Calculated properties

The reaction [C6H13S]* + Hf(NMe2)4 → NMe2* + [C6H13S]Hf(NMe2)3 (Hf(NMe2)4 = tetrakis(dimethylamido)hafnium) at a full inhibitor layer of hexanethiol (bound by HexSH → C6H13S* + ½ H2; 5.7 per nm²), less one molecule per cell, on bare (0001) face of ruthenium (1.57 nm² cell, gas at 10 Pa) was studied in transition-state theory on r2SCAN+rVV10 (remark: not checked against measurements; from a constrained structure, not a true saddle; with estimated vibrations), where its base-10 logarithm of the Arrhenius A factor for reaction from the adsorbed precursor state in s⁻¹ at 250 °C equals 8.6 and its common logarithm of the forward reaction rate coefficient (per second, from the adsorbed state) at 250 °C equals -33.9. Within r2SCAN+rVV10, wurtzite AlN alloyed with Lu at 16.7% of the cation sites ((0001) film at 0% biaxial strain, one quasi-random Al40Lu8N48 cell, single domain) (remark: not checked against measurements) is found to have a piezoelectric tensor element e33 of 1.85 C m⁻², a piezoelectric tensor element e31 of -0.70 C m⁻², a piezoelectric tensor element e15 of -0.32 C m⁻² and an e31,f piezoelectric coefficient of a substrate-clamped film of -1.48 C m⁻². Within HSE06 hybrid DFT, interstitial Cl in amorphous Ga2O3 (at a site where it rests at charge -1 as a chloride ion, with Cl bonded to Ga at 2.30 Å, Ga at 2.56 Å, Fermi level at the conduction band minimum, against ½Cl2) (remark: a learned potential made the glass; not checked against measurements; one site in one model) is found to have an energy of formation for charge state -1 of -0.85 eV. The point defect Au$_{Sn}$ in tetragonal rutile O$_2$Sn was studied in HSE06 hybrid DFT (remark: a lower state may be missing), where its photoluminescence linewidth at 300 K for recombination of a valence-band hole with the defect in charge state 0 equals 0.68 eV. An O atom (bonded to 1 In, 2 Ga and 1 Zn; 3.19 Å from the defect) at an O vacancy holding one H (charge -1; as H on metal; the missing O was bonded to 1 In, 2 Ga and 1 Zn; nearest metals Ga at 1.8 Å, In at 2.0 Å, In at 2.2 Å, Zn at 2.5 Å and In at 3.2 Å) in non-crystalline In–Ga–Zn oxide with [In]:[Ga]:[Zn] = 1:2:1 was studied in HSE06 on r2SCAN geometries (remark: such values missed their lab check; a learned potential made the glass; the structure isn't a minimum in HSE06; metals trap two of the electrons, and in HSE06 such forms are almost never as stable as charge +1), where its C_Q(¹⁷O) equals 2.20 MHz. The etch step (*Si)3SiH + HF(g) + HF(g) → (*Si)3SiF + HF(g) + H2(g) (HF replacing H, with a second HF as the proton's relay) on Si(111), with one H on each top Si atom (1.15 nm² cell) was studied in transition-state theory on r2SCAN+rVV10 (remark: this method missed its lab check on barriers), where its log10 of the first-order rate constant in s⁻¹ for reaction of the adsorbed reactant at 25 °C equals -7.8, its log10 of the first-order rate constant in s⁻¹ for reaction of the adsorbed reactant at 250 °C equals 0.2 and its log10 of the first-order rate constant in s⁻¹ for reaction of the adsorbed reactant at 600 °C equals 4.4. An O atom (bonded to 4 Zn; 2.78 Å from the defect) at an O vacancy holding two H (charge 0; as two H on metals; the missing O was bonded to 2 In and 2 Zn; nearest metals Zn at 1.9 Å, In at 2.1 Å, In at 2.2 Å, Zn at 3.0 Å and Zn at 3.3 Å) in amorphous In-Zn-O with In:Zn = 1:2 was studied in LAK on r2SCAN geometries (remark: such values missed their lab check; a learned potential made the glass; the sign means little, as η is near 1), where its C_Q(¹⁷O) equals -1.21 MHz. Within transition-state theory with Eckart tunneling on PW6B95-D3(BJ)//ωB97X-D3(BJ), the gas-phase reaction HfCl4 + Si(OH)(NH2)3 → Hf(OSi(NH2)3)Cl3 + HCl (second reactant: a molecular model of a silanol on nitride; surface modeled: silicon nitride) (remark: not checked against measurements; another of the model's groups binds in the highest saddle, which may lie too low; overstated, as the saddle lies below the reactants) is found to have a log₁₀[k$_∞$(100 °C)/(cm³ molec⁻¹ s⁻¹)] of -9.7, a log₁₀[k$_∞$(200 °C)/(cm³ molec⁻¹ s⁻¹)] of -10.7, a log₁₀[k$_∞$(300 °C)/(cm³ molec⁻¹ s⁻¹)] of -11.6 and a log₁₀[k$_∞$(400 °C)/(cm³ molec⁻¹ s⁻¹)] of -12.2. The reaction OH* + MeSO3H → O3SMe* + H2O (surface group's replacement) on amorphous SiO$_2$ with 4.1 OH/nm² (1.45 nm² cell) was studied in RPBE//r2SCAN+rVV10 (remark: not checked against measurements; one patch of a glass that a learned potential made), where its E$_a$ from the adsorbed state equals 1.23 eV, its apparent barrier referenced to separated reactants equals 0.97 eV and its E$_a$,rev (from adsorbed products) equals 1.18 eV. An O atom (bonded to 4 In; 3.69 Å from the defect) at interstitial H (charge -1; as H on metal; nearest metals In at 1.9 Å, In at 1.9 Å, In at 2.7 Å, In at 2.7 Å and In at 3.4 Å) in In$_2$O$_3$ with an amorphous structure was studied in r2SCAN meta-GGA (remark: such values missed their lab check; a learned potential made the glass; usually not the lowest form at this charge; includes a lasting rearrangement of the glass), where its C_Q(¹⁷O) equals 2.97 MHz and its quadrupolar asymmetry parameter η$_Q$ equals 0.78. Within r2SCAN+rVV10, the removal of one surface atom as HfF4(g) on initially clean m-HfO$_2$(001) after O → 2 F exchange at 2.8 O/nm² (rearranged structure) (1.05 nm² cell) (remark: not checked against measurements; an upper bound) is found to have a lowest-energy removal cost among the sites examined, any ligands taken off the surface of 6.99 eV. Within r2SCAN meta-GGA, the point defect Ca$_{C}$ in 4H-CSi (4H polytype, hexagonal (h) C site, charge -1, 1 unpaired electron, Ca relaxed off the site) (remark: its structure depends on the supercell's size) is found to have a distance of the calcium atom from its nominal lattice position of 0.86 Å. Within LDA on r2SCAN+rVV10 geometries, a free-standing (101) film of 5 cation layers cut from tetragonal (P42/nmc) ZrO2 (indexed on a 3.6 × 3.6 × 5.2 Å cell, with 1 H2O taken up on each face per 45 Å² cell) (remark: the same calculation in r2SCAN+rVV10 missed its lab check) is found to have an E$_{surf}$ (mean of both faces, relative to the crystal and free H2O at 0 K) of 0.73 J/m² and a total-energy change on adsorption per H$_2$O added to the pristine slab (negative if stabilizing) of -1.932 eV. Within optB88-vdW//rev-vdW-DF2, the reaction Al(CH3CH(CH2)CH3)3* → Al(CH3CH(CH2)CH3)2* + CH3CH(CH2)CH3* on Al-terminated γ-TiAl(110) (remark: the same calculation in rev-vdW-DF2 missed its lab check) is found to have a forward barrier E$_a$,fwd, referenced to the adsorbed reactant of 0.02 eV and an apparent activation energy relative to the gas-phase reactant of -1.16 eV. The reaction Ti-O + H2O → Ti-OH + H-O of one molecule with one Ti-O bond in amorphous-phase SrTiO$_3$ (at one 1.87 Å bond picked as typical, with the attacked Ti bonded to 4 O, and the leaving O to 2 Ti and 2 Sr at angles of 89°, 91° and 136° to the bond, at the transition state) was studied in r2SCAN+rVV10 (remark: a learned potential made the glass; other bonds change too; leaves out any barrier to the bond's final parting; a higher saddle may lie on the way), where its atoms-in-molecules (AIM) charge on the Ti undergoing attack equals 2.14 e, its net Bader charge on the departing O equals -1.32 e, its partial charge (Bader) on the molecule's O equals -1.39 e and its AIM charge on the hydrogen atom being transferred equals 0.62 e. Within RPBE-D3//r2SCAN+rVV10, Co(CO)$_3$(NO)(ads) on a-Al$_2$O$_3$, OH site density 7.2 /nm² (coverage 0.90 per nm², intact) (remark: not checked against measurements; one small patch, and a learned potential made the glass; the surface is metastable, as it has a lower form) is found to have an energy of adsorption, negative when adsorption is favorable of -0.56 eV. the reaction cyclo[CCCHCHCH]* → CCHCHCHC* on Mo(110) precovered with 10.7 O per nm² (1.12 nm² cell) was studied in optB88-vdW//rev-vdW-DF2 (remark: the same calculation in rev-vdW-DF2 missed its lab check on clean surfaces' barriers; the layer rearranges into a higher form than its reference, and a lower one may exist; the layer has a lower arrangement that the search missed; the barrier may be far too high, as the path may not begin at the reactant's lowest pose), where its reverse activation barrier from the adsorbed product equals 1.25 eV. Within r2SCAN meta-GGA, an O atom (bonded to 1 In, 2 Ga and 1 Zn; 3.45 Å from the defect) at interstitial H (charge +1; as a hydroxyl; nearest metals Zn at 2.2 Å, Zn at 2.4 Å, Zn at 2.7 Å, In at 2.7 Å and In at 2.9 Å) in InGaZnO$_4$ with an amorphous structure (remark: such values missed their lab check; a learned potential made the glass) is found to have a C_Q(¹⁷O) of -2.80 MHz and a quadrupolar asymmetry parameter η$_Q$ of 0.23. Randomly placed Si vacancies in HfSi (space group Pnma) (6.2 per 100 lattice sites, or 12% of the Si sites, atoms at rest, averaged over directions) was studied in r2SCAN + Kubo-Greenwood on PBEsol geometries (remark: not checked against measurements; spin-orbit coupling, which is left out, would probably raise it), where its residual resistivity ρ$_0$ equals 149 μΩ cm and its concentration-normalised residual resistivity of the defects equals 24 μΩ cm per % of sites. gaseous Fe(CO)2⁻ (doublet, anion of: dicarbonyliron) was studied in ωB97X-D3(BJ) (remark: a ground state's spin is unsure), where its r(Fe-C) (center to ligand) equals 1.809 Å and its bond angle ∠(C–Fe–C) equals 180 degrees. Within ωB97X-D3(BJ), gaseous MgMe2 (name: dimethylmagnesium) is found to have a ZPE of 1.873 eV. Within ωB97X-D3(BJ), the transition state of the gas-phase ligand exchange Ti(N(CH3)2)3Cp + AlH3 → TiH(N(CH3)2)2Cp + AlH2(N(CH3)2) (singlet path) is found to have a r_Ti–N (breaking bond) of 3.40 Å, a Ti-N Mayer bond order (breaking bond) of 0.06, a r_Al–H (breaking bond) of 1.70 Å, an Al-H Mayer bond order (breaking bond) of 0.39, a Ti···H separation in the nascent bond of 1.76 Å and a MBO(Ti···H) for the bond being formed of 0.57. gaseous Ru(NH2)3⁺ (singlet, cation of: triamidoruthenium) was studied in ωB97X-D3(BJ) (remark: a ground state's spin is unsure), where its r(Ru-N) (center to ligand) equals 1.815 Å, its smallest nitrogen–ruthenium–nitrogen angle equals 110 degrees and its largest ∠N–Ru–N equals 114 degrees. Within r2SCAN-D4/SMD//B3LYP-D4, Si–O bond scission in Si(OSiH$_3$)$_3$-OH, a molecular model of SiO$_2$, via acidic hydrolysis with H$_3$O⁺ in water (3 further explicit waters, etchant at 1 mol/L, associative path) (remark: this method missed its lab check; in ωB97M-V/SMD it lies below a neighboring minimum, so is no barrier from that side; probably too high, as the hydronium must stay beside the bond) is found to have an activation free energy from the separated reactants to the first transition state (Si–O bond formation) at 25 °C of 74.6 kJ mol⁻¹. Within r2SCAN+rVV10, perovskite-type CaTiO$_3$ in which zirconium replaces 6 of the titanium atoms in 8 formula units (one quasi-random cell, stress-free, space group P21, pseudocubic axes a ≤ b ≤ c) (remark: not checked against measurements) is found to have a unit-cell edge length a of 3.952 Å, a length of lattice vector b of 3.952 Å, a length of lattice vector c of 3.971 Å, a cell volume divided by the number of formula units of 62.00 Å3, a mean angle subtended at a shared anion by adjacent octahedral cations of 146.7 degrees and a greatest deviation of any interaxial angle from 90° of 1.8 degrees. Within r2SCAN meta-GGA, substitutional N at the O site in a-InGaZnO with In:Ga:Zn = 4:1:1 (at an O site originally bonded to Zn at 2.02 Å, In at 2.16 Å, In at 2.16 Å, In at 2.39 Å, Fermi level at the conduction band minimum, against ½N2 and ½O2) (remark: a learned potential made the glass; not checked against measurements, and a related check on crystals missed; one site in one model) is found to have an energy of formation for charge state +1 of 5.45 eV and an energy of formation for charge state -1 of 4.41 eV. anatase TiO$_2$:Hf (1 Hf_Ti per 8 f.u.) ((001) film at 0% biaxial strain, space group P-42m, the ideal anatase cell's axes a ≤ b) was studied in r2SCAN+rVV10 (remark: not checked against measurements), where its unit-cell edge length a equals 3.800 Å, its length of lattice vector b equals 3.800 Å, its length of lattice vector c equals 9.676 Å and its cell volume divided by the number of formula units equals 34.92 Å3. A Ga atom (neighbours O at 1.89, 1.92, 1.99 and 2.08 Å; H at 1.58 Å; nearest metal Zn at 2.88 Å; 1.58 Å from the defect) at an O vacancy holding two H (charge 0; as two H on metals; the missing O was bonded to 2 Ga and 1 Zn; nearest metals Ga at 1.9 Å, Zn at 1.9 Å, Ga at 2.2 Å, Ga at 2.8 Å and In at 3.6 Å) in amorphous In-Ga-Zn oxide (In:Ga:Zn = 2:1:1) was studied in LAK on r2SCAN geometries (remark: such values missed their lab check; a learned potential made the glass; includes a lasting rearrangement of the glass; the sign means little, as η is near 1), where its ⁷¹Ga NMR quadrupolar coupling parameter C_Q equals -22.2 MHz and its quadrupolar asymmetry parameter η$_Q$ equals 0.98. Within r2SCAN + Landauer transport, the (21$\bar{3}$3) twinning boundary in Hf (hcp) (remark: this method missed its lab check) is found to have a Sharvin-corrected specific resistance of 2.24 fΩ m², an average reflection probability R of 54.1 % and a Landauer–Büttiker conductance per unit area of 0.2419 ×10¹⁵ S/m². Within r2SCAN ΔSCF on r2SCAN+rVV10 geometries, a surface Si atom (bonded to 4 Ni and Si, and to O of the adsorbate; 0.2 Å above the adsorbate-free surface's top heavy atom) beside intact adsorbed N2O on bare (010) surface of NiSi (space group Pnma, b < a and b < c) (coverage 0.89 per nm²) (remark: its lab check passed, but had no case like this; the thin slab distorts; the surface is metastable, as it has a lower form; at best metastable, as a reacted form is lower; a bond of the surface opens) is found to have a binding energy of the Si 2p3/2 photoemission line (zero at the Fermi level, calibrated using one measured line) of 99.78 eV, a silicon 2p3/2 core-electron binding energy shift (ΔCEBE) from the same level in the substrate of 0.21 eV, a Si 2p3/2 CLS in the initial-state approximation, relative to the substrate peak of 0.11 eV and a final-state component of the Si 2p3/2 CLS (referenced to the substrate line) of 0.10 eV. Within r2SCAN meta-GGA, an O atom (bonded to 2 In and 1 Ga; 2.65 Å from the defect) at interstitial H (charge +1; as a hydroxyl; nearest metals In at 2.5 Å, In at 2.6 Å, Zn at 2.8 Å, In at 3.1 Å and Ga at 3.3 Å) in non-crystalline In–Ga–Zn oxide with [In]:[Ga]:[Zn] = 10:1:1 (remark: such values missed their lab check; a learned potential made the glass; the sign means little, as η is near 1) is found to have a C_Q(¹⁷O) of 4.79 MHz and a quadrupolar asymmetry parameter η$_Q$ of 0.97. the gas-phase ligand exchange WOF4 + BH3 → WH(O)F3 + BH2F was studied in r2SCAN-D4//ωB97X-D3(BJ) (remark: not checked against measurements), where its enthalpy of the singlet transition state for step 2 of 2 relative to the separated reactants at 298 K equals -23.9 kJ mol⁻¹.